First-principles data

We ran r2SCAN+rVV10 on CsLiLa2Se4 in Cmcm and found that its E above hull is 0.0 meV per atom, its cohesion energy is 4.77 eV per atom and its mass density is 4.92 g/cm3.
When CaPuGe2O7 in C2, No. 5 is calculated with DFT-r2SCAN, the E above hull is 62 meV per atom, the cohesion energy is 5.57 eV per atom, the mass density is 5.65 g/cm3 and the formation energy per atom including spin-orbit coupling is -2.590 eV per atom.